Calculated properties

crystal  system  method  remark  lg(k/s⁻¹) for passage over the barrier from the adsorbed state at 100 °C  lg(k/s⁻¹) for passage over the barrier from the adsorbed state at 200 °C  lg(k/s⁻¹) for passage over the barrier from the adsorbed state at 300 °C  lg(k/s⁻¹) for passage over the barrier from the adsorbed state at 400 °C
OH-terminated α-cristobalite SiO2(101) with 4.9 OH nm⁻² as single silanols  reaction O-H* + GeCl4 + MeNH2 → O-GeCl3* + MeNH2·HCl (first ligand exchange), 1.63 nm² cell  transition-state theory on rev-vdW-DF2//r2SCAN+rVV10  r2SCAN+rVV10 missed its lab check on barriers; the products lie above the transition state  7.2  8.1  8.7  9.0